Calculations on low-temperature monoclinic BaBiO3 (P2_1/c) (biaxial ε_∥ = +2%, (001) plane) with DFT-r2SCAN yield a maximum first-shell bond length around bismuth of 2.350 angstrom and a strain component in the direction normal to (001) of -1.314 %.

Calculations on BiSe2 (C2/m) ([010] axis strained uniaxially by -3.6%) with HSE06+D3 yield a maximum first-shell bond length around bismuth of 2.972 angstrom and a mean lateral strain ε_lat of 0.801 %.

Calculations on CaLa2CoBi (Imma) (biaxial ε_∥ = +0.5%, (001) plane) with DFT-r2SCAN yield a maximum first-shell bond length around bismuth of 3.794 angstrom and a strain component in the direction normal to (001) of -0.307 %.

With DFT-r2SCAN, we obtain for ε-Bi2O3 (Pccn) (-1% uniaxial strain along [100]) a maximum first-shell bond length around bismuth of 2.562 angstrom.